Computed values

Mo self-diffusion along the Σ3 (111)[1-10] symmetric tilt grain boundary in bcc Mo
functional: PBEsol
remark: the same calculation in r2SCAN missed its lab check
diffusion barrier of the Mo vacancy along [1-10]: 0.66 eV
diffusion barrier of the Mo vacancy along [11-2]: 0.66 eV
Em(Mo_i) along [1-10], self-interstitial: 1.30 eV
Em(Mo_i) along [11-2], self-interstitial: 1.30 eV

SiH4 on F-terminated monoclinic ZrO2(-111), 18.0 F per nm², coverage 0.75 × 10¹⁴ cm⁻², molecular state
functional: r2SCAN+rVV10
remark: not checked against measurements; the surface is metastable, as it has a lower form
energy of adsorption, negative when adsorption is favorable: -0.31 eV

amorphous InZnO_x (In/Zn = 1/3), O atom (bonded to 3 Zn; to 4 Zn without the defect; 1.67 Å from the defect) at interstitial H (charge -1; as a hydroxyl; nearest metals Zn at 2.3 Å, Zn at 2.4 Å, Zn at 2.5 Å, Zn at 2.7 Å and Zn at 2.9 Å)
functional: r2SCAN
remark: not checked against measurements; a learned potential made the glass; it may ionize in a larger cell; metals trap two of the electrons, and in HSE06 such forms are almost never as stable as charge +1; includes a lasting rearrangement of the glass; without the cell's charged background, about 0.2 eV higher per unit of positive charge; with the core hole its sign may differ
initial-state O 1s core-level binding energy shift relative to the O average in the defect-free film: -0.31 eV
change in the atom's initial-state O 1s binding energy on introducing the defect: 0.07 eV

a free-standing (001) film of 6 cation layers cut from tetragonal (P42/nmc) HfO2, indexed on a 3.6 × 3.6 × 5.2 Å cell, with 1 × (3 O replaced by 2 N) on each face per 25 Å² cell
functional: one-shot HSE06 on r2SCAN+rVV10 orbitals and geometries
remark: not checked against measurements; the film left that phase as it relaxed, and what it became depends on the search; the k-mesh can miss a band edge
two-surface average ionization energy (IE): 7.63 eV
depth of the conduction band minimum below the vacuum level, averaged over both faces: 3.02 eV
calculated E_gap (counting any surface states): 4.61 eV

gaseous Ir(CNMe)⁻, anion of: (methyl isocyanide)iridium
functional: ωB97M-V//ωB97X-D3(BJ)
lowest-energy spin multiplicity: 1

gaseous AsO2H, name: hydridodioxoarsenic
functional: ωB97M-V without VV10//ωB97X-D3(BJ)
dipole moment: 3.20 D

F on O's site in amorphous In-Ga oxide (In:Ga = 1:1), mean over sites
functional: HSE06
remark: a learned potential made the glass; not checked against measurements; the sites that gave a value needn't be typical
O vacancy filling energy relative to ½F2 (q = 0 empty, q = +1 filled, EF at the CBM, negative if exothermic): -4.26 eV
O vacancy filling energy relative to ½F2 (q = +2 empty, q = +1 filled, EF at the CBM, negative if exothermic): -4.41 eV

an isolated pair of neutral Sc and Ni atoms, lowest electronic state found, classical scattering by the repulsive part of the potential, by centre-of-mass energy
functional: scalar-relativistic r2SCAN
remark: not checked against measurements
MTCS at 100 eV: 2.97 Å²
MTCS at 300 eV: 1.83 Å²
MTCS at 1000 eV: 1.00 Å²
MTCS at 3000 eV: 0.507 Å²